First-principles data

Q: What does DFT-r2SCAN give for HfFeGe2 (Pbam)?
A: The ΔHf is -0.40 eV per atom.

Q: What does DFT-r2SCAN give for Ta2Ir2InSb (I-42d)?
A: The ΔHf is -0.56 eV per atom.

Task: estimate the r2SCAN+U result for Sr6Co3ScO12 (P1).
Answer: ΔHf -2.61 eV per atom

Q: What does DFT-r2SCAN give for orthorhombic perovskite NaSbO3?
A: The ΔHf is -1.74 eV per atom.

Task: estimate the DFT-r2SCAN result for VCo2Ir (P4/mmm).
Answer: ΔHf -0.22 eV per atom

Task: estimate the DFT-r2SCAN result for FeRuP4 (P2/m).
Answer: ΔHf -0.54 eV per atom

Q: What does r2SCAN+U+rVV10 give for Ag3Mn2Br8 (C2/m)?
A: The ΔHf is -0.72 eV per atom.

Task: estimate the DFT-r2SCAN result for SrCaZn (I4mm).
Answer: ΔHf -0.14 eV per atom

Q: What does r2SCAN+rVV10 give for SrGa2Cl8 (P2/c)?
A: The ΔHf is -1.84 eV per atom.

Q: What does r2SCAN+rVV10 give for Tl2AtBr (R-3m)?
A: The ΔHf is -0.74 eV per atom.

Task: estimate the DFT-r2SCAN result for RhCu2Zn3 (Cmmm).
Answer: ΔHf -0.23 eV per atom

Q: What does r2SCAN+rVV10 give for La2Pt2Te (P4/mbm)?
A: The ΔHf is -1.34 eV per atom.

Task: estimate the DFT-r2SCAN result for YPtGe (Imm2).
Answer: ΔHf -1.24 eV per atom

Q: What does DFT-r2SCAN give for VNi2P3 (Pmc21)?
A: The ΔHf is -0.59 eV per atom.

Q: What does DFT-r2SCAN give for CuV4S8 (F-43m)?
A: The ΔHf is -1.02 eV per atom.

Task: estimate the r2SCAN+rVV10 result for SrPtBi (P-6m2).
Answer: ΔHf -0.83 eV per atom

Task: estimate the DFT-r2SCAN result for Ba3SiN3H (Cmce).
Answer: ΔHf -1.03 eV per atom

Q: What does DFT-r2SCAN give for Sr3LaPt8 (R3m)?
A: The ΔHf is -1.00 eV per atom.

Q: What does r2SCAN+U give for CaLaCuFeO6 (Pc)?
A: The ΔHf is -2.23 eV per atom.

Q: What does r2SCAN+rVV10 give for NiRh3Se8 (C2/m)?
A: The ΔHf is -0.43 eV per atom.

Q: What does DFT-r2SCAN give for Sr2Mg3Ir2 (C2/m)?
A: The ΔHf is -0.30 eV per atom.

Q: What does DFT-r2SCAN give for Y2RuZn (P4/mmm)?
A: The ΔHf is -0.35 eV per atom.

Task: estimate the r2SCAN+rVV10 result for CaSb2 (Cmcm).
Answer: ΔHf -0.73 eV per atom

Task: estimate the DFT-r2SCAN result for CuP2TeO8 (P21/m).
Answer: ΔHf -1.76 eV per atom